## BiZn2VO6 (space group #2), Al_Zn center, Wyckoff position 2i (0.28, 0.91, 0.59)
HSE06 hybrid DFT results
remark: further charges may be stable
(+1/0) donor level above the valence band: 3.01 eV
(+1/0) donor level below the conduction band: 1.04 eV

## HfTeSe4 (space group #12)
r²SCAN+rVV10 results
area-normalized exfoliation energy: 17.9 meV Å⁻²
E_exf per atom: 78 meV atom⁻¹
ionization potential of the 2D sheet: 5.80 eV
monolayer electron affinity: 4.57 eV

## YbPd2Ge2(101) surface (space group #139), outermost layer Yb, subsurface Pd
r2SCAN meta-GGA results
vacuum work function: 2.69 eV

## Sr3W2O9 (space group #15)
r2SCAN meta-GGA results
calculated SOC-corrected minimum direct gap: 3.24 eV